DFT results

r2SCAN+rVV10 gives CH4N6 (P21/c) an electron mass (along b) of 6.8 m_e, an electron mass (at 12° from [10−1]) of 7.6 m_e and an electron mass (at 16° from [101]) of 27 m_e. r2SCAN+U gives U(PO₄)F (Pnma) an electron mass (along b) of 41 m_e and an electron mass (along a) of 47 m_e. r2SCAN+rVV10 predicts that KYI₄ (C2/m) has an electron mass (along b) of 0.35 m_e, an electron mass (at 2° from a) of 1.4 m_e and an electron mass (at 2° from the normal to the ab plane) of 33 m_e. r2SCAN+rVV10 gives C4H6N6O (Cc) an electron mass (at 33° from the normal to the bc plane) of 4.6 m_e, an electron mass (at 15° from [10−1]) of 9.8 m_e and an electron mass (along b) of 41 m_e. r2SCAN+rVV10 gives InAlSe₃ (Cmc2₁) an electron mass (along a) of 0.20 m_e, an electron mass (along b) of 0.24 m_e and an electron mass (along c) of 0.28 m_e. DFT-r2SCAN gives Ba₄SrF₁₀ (I4/m) an electron mass (in the ab plane) of 0.53 m_e and an electron mass (along c) of 0.52 m_e. r2SCAN+U predicts that CaFeGe₂O₆ (P2₁/c) has an electron mass (at 5° from the normal to the ab plane) of 0.38 m_e and an electron mass (across that direction) of 0.42 m_e. DFT-r2SCAN predicts that modified spinel Mg₂SiO₄ has an electron mass (along b) of 0.39 m_e, an electron mass (along c) of 0.42 m_e and an electron mass (along a) of 0.43 m_e. DFT-r2SCAN gives RbAg₃SeS (C2/m) an electron mass (along b) of 0.18 m_e, an electron mass (at 14° from c) of 0.22 m_e and an electron mass (at 14° from the normal to the bc plane) of 0.24 m_e. r2SCAN+U gives BaSr₃Co₄O₁₂ (P1) an electron mass (at 17° from a) of 6.6 m_e, an electron mass (at 16° from b) of 12 m_e and an electron mass (at 16° from [111]) of 20 m_e. r2SCAN+U gives BaNi₂Sn₂O₇ (I4/mmm) an electron mass (in the ab plane) of 0.29 m_e and an electron mass (along c) of 0.38 m_e. r2SCAN+U+rVV10 gives CrVO₂Br₂ (Pmm2) an electron mass (along a) of 2.1 m_e, an electron mass (along b) of 6.1 m_e and an electron mass (along c) of 18 m_e.